Computed values

Within DFT (r2SCAN), La<sub>2</sub>MgC<sub>4</sub> (P4/mbm, #127) is found to have a density of 5.36 g/cm³, an energy above competing phases of 108 meV/atom, a cohesive energy of 5.89 eV/atom and a states at Fermi level of 0.29 per eV per atom.

Within r²SCAN+rVV10, CuBe<sub>2</sub>BSe<sub>4</sub> (I-42m, #121) (temperature: 300) is found to have a lattice thermal conductivity along c at 300 K by the Boltzmann equation in r2SCAN of 20.90 W/(m K).

the (10-10) α-germanium nitride surface was studied in DFT (r2SCAN), where its surface energy equals 2.32 J/m².

Within r²SCAN with the coupling to phonons, TbYSe<sub>2</sub> (R-3m, #166) is found to have a Sommerfeld coefficient γ in r2SCAN of 8.78 mJ/(mol K²).

YHfONS (P3m1) was studied in DFT (r2SCAN), where its formation energy equals -2.68 eV per atom.

CaYCrTcO<sub>6</sub> (P2<sub>1</sub>, #4) was studied in r²SCAN+U, where its bulk modulus equals 196 GPa.

Within DFT (r2SCAN), BaYInWO<sub>6</sub> (R3m, #160) is found to have a net magnetic moment of 0.00 μB per atom.

Within DFT (r2SCAN), the (20-1) surface of ScZr4Os5 (C2/m) is found to have a surface energy of 2.83 J/m².

Be2Ge5N8 (C2/m) was studied in DFT (r2SCAN), where its bulk modulus equals 170 GPa.

ErInO<sub>3</sub> (Ibca, #73) was studied in DFT (r2SCAN) (remark: 4f moments left out), where its net magnetic moment equals 0.00 μB per atom.

Within DFT (r2SCAN), the (001) matlockite-type terbium oxychloride surface (remark: 4f levels left out) is found to have an ionization potential of 7.76 eV.

Within DFT (r2SCAN), LuYMgS<sub>4</sub> (Imma, #74) is found to have a volume of 24.1 Å³ per atom.

AgCuO3 (Cc) (gap: HSE06, wavelength: 365, period: 100, width: 30, height: 150) was studied in Meep, on r²SCAN with the gap of HSE06, where its wire-grid extinction ratio at 365 nm equals 35.8 dB and its wire-grid transmittance at 365 nm equals 62 %.

The (001) surface of V2Mo (I4/mmm) was studied in DFT (r2SCAN), where its surface energy equals 2.99 J/m².

Tm2CrSbO7 (Imma) was studied in r²SCAN+U, where its shear modulus equals 118 GPa and its Young's modulus equals 295 GPa.

Within DFT (r2SCAN), YPt<sub>3</sub>B (P4mm, #99) is found to have a net magnetic moment of 0.00 μB per atom.

Within DFT (r2SCAN), LiCm<sub>7</sub>O<sub>12</sub> (R-3, #148) is found to have a shear modulus of 56 GPa and a Young's modulus of 148 GPa.

Within PBEsol, with the gap widened to HSE06's, YAg<sub>3</sub>Se<sub>3</sub> (R-3, #148) (carriers: electrons) is found to have an electronic permittivity with the gap widened to HSE06's of 8.2 and a static permittivity with the gap widened to HSE06's of 18.5.

Within DFT (r2SCAN), the (2-1-19) Ti<sub>10</sub>Ta<sub>5</sub>C<sub>12</sub> surface (R3, #146) is found to have a surface energy of 2.10 J/m².

Within r²SCAN+rVV10, Li<sub>2</sub>InBi (Fm-3m, #225) is found to have a net magnetic moment of 0.00 μB per atom.

Within DFT (r2SCAN), RuOs (Pmma) is found to have a formation energy of -0.01 eV per atom.

ScIn<sub>6</sub>Se<sub>2</sub>S<sub>6</sub> (Fm-3m, #225) was studied in DFT (r2SCAN), where its volume equals 23.4 Å³ per atom.

Mg<sub>7</sub>Si<sub>2</sub>B<sub>10</sub> (Pmn2<sub>1</sub>, #31) was studied in DFT (r2SCAN), where its net magnetic moment equals 0.00 μB per atom.

Within HSE06, on the structure from r²SCAN, RbLuF<sub>4</sub> (P2<sub>1</sub>/c, #14) is found to have an electronic permittivity in HSE06 of 2.10.

Within DFT (r2SCAN), Zn<sub>2</sub>Be<sub>11</sub>S<sub>12</sub> (C2, #5) is found to have a formation energy of -1.11 eV per atom.

NaLi2Al3(N3)3N3 (Pmn21) was studied in r²SCAN+rVV10, where its energy above competing phases equals 106 meV/atom.

Within DFT (r2SCAN), Sr<sub>2</sub>In (Pnma, #62) is found to have a net magnetic moment of 0.00 μB per atom.

the (210) PaFeSb surface (F-43m, #216) was studied in DFT (r2SCAN), where its surface energy equals 1.03 J/m².

Within anisotropic Eliashberg theory in r²SCAN, Ti<sub>2</sub>RuRh (Fm-3m, #225) (spin-orbit: if heavy) is found to have a superconducting temperature by anisotropic Eliashberg theory in r2SCAN, with any correction for spin-orbit coupling of 5.9 K.

BaZnSiS<sub>4</sub> (Ama2, #40) was studied in TASK, where its calculated excess of the least direct gap over the band gap in TASK equals 0.00 eV.

Within hybrid DFT (HSE06), Ta<sub>2</sub>O<sub>3</sub>Cl<sub>3</sub> (Pmmm, #47) is found to have a calculated least direct gap of 1.82 eV, a density of 4.32 g/cm³ and an energy above competing phases of 4 meV/atom.

Within DFT (r2SCAN), Co<sub>3</sub>Cu (Pm-3m, #221) is found to have a volume of 11.0 Å³ per atom.